DFT results

compound	symmetry	system	theory	remark	result
Mg3CdZn2O6	Cm	+1.5% uniaxial strain along [010]	DFT-PBEsol	-	V/N 13 Å^3/atom
IrCo3GeSi3	R3	-	DFT-PBE	-	calculated bandgap 0.0 eV
Hf2N2S	P63/mmc	-	DFT-r2SCAN	-	calculated bandgap 1.2 eV
Zr$_2$LaNaO$_6$	Pmma	Pmma order with 67% unlike pairs	LAK	doubtful: it includes the strain energy of another functional's geometry	E$_f$ -3.6 eV atom⁻¹
InAuAsCl	P3m1	-	DFT (LDA)	-	E$_f$ -0.1 eV atom⁻¹
Pb$_2$NbScF$_6$	Amm2	-	r2SCAN+rVV10	-	V/N 16 Å^3/atom
SiSn	P3m1	-	DFT-PBE	-	density ρ 4.368 g cm⁻³; average nearest-neighbor distance ⟨d$_{NN}$⟩ 2.559 angstrom; cell length a 4.287 angstrom; c 14.03 angstrom; average distance from the Sn site to its 4 nearest neighbors 2.660 angstrom
NiPtCoFe$_5$	P4/mmm	+1.6% uniaxial strain along [010], other dimensions held	DFT-PBEsol	-	average nearest-neighbor distance ⟨d$_{NN}$⟩ 2.490 angstrom; distance from platinum to the closest atom in its first coordination shell 2.563 angstrom; distance from Pt to its farthest first-shell neighbor 2.658 angstrom